According to v2-sregTM, the (100) surface of AuY$_{2}$Si$_{2}$ in P4/mbm (6.8 Å thin film) has a calculated band gap of 0.0 eV.

At the HISS level, MoW$_{3}$N$_{4}$ in Pmn2$_{1}$ shows a calculated band gap of 0.0 eV.

At the HSE03 level, the (100) surface of Ag$_{3}$AuLa$_{3}$ in Imm2 (9.3 Å thin film) shows a calculated band gap of 0.0 eV.

At the rMS-RPBEl level, the (100) surface of ZnNiPtTi in I-4m2 (5.7 Å thin film) shows a calculated band gap of 0.0 eV.

At the HSEsol level, the (11-20) face of rhombohedral La2ZnCrO6 in R-3, no. 148 (thickness t = 8.3 Å) shows a calculated band gap of 2.1 eV.

At the r2SCAN level, the (110) surface of Sc$_{5}$SiS$_{4}$ in I4/m (17.5 Å thin film) shows a calculated band gap of 0.0 eV.

According to PBEsol, the (101) surface of Ga$_{4}$Rh$_{5}$Mo in P4/mmm (11.3 Å thin film) has a calculated band gap of 0.0 eV.

At the LDA level, a 2D form of MoWTa$_{2}$O$_{11}$ in R3m (2-layer) shows a calculated band gap of 2.7 eV.

At the r2SCAN level, a 2D form of Sn$_{2}$Pt$_{3}$SeS$_{9}$ in Cm (thickness 1 layer) shows a calculated band gap of 1.2 eV.

At the HISS level, the (100) surface of Pd3Cu7 in C2/m (12.9 Å film) shows a calculated band gap of 0.0 eV.

At the r2SCAN level, Al$_{6}$Ni$_{3}$PtCo$_{2}$ in P2/m shows a calculated band gap of 0.0 eV.

According to HSE12, SmRbSe$_{2}$ in R-3m has a calculated band gap of 0.0 eV.